Simulation summary

* Pb4N2BrI [R-3m]: DFT-PBEsol density of electronic states g(E) within roughly 0.2 eV on either side of the Fermi level 0.149 states/eV per atom
* tetragonal Hf2Ir2CoNiAl2 [P-4m2], +2% uniaxial strain along [100]: DFT-PBEsol volume per atom 14.7 Å3/atom